DFT results

Ru solute at the Σ11 (113)/[1-10] symmetrical tilt grain boundary of bcc Mo (site of lowest segregation energy, one solute atom per 0.99 nm²) was studied in DFT-r2SCAN, where its distance from the Ru solute to the nearest Mo atom equals 2.45 Å, its Bader charge of solute Ru equals -1.00 e and its V_Voronoi of the Ru solute equals 14.6 Å3.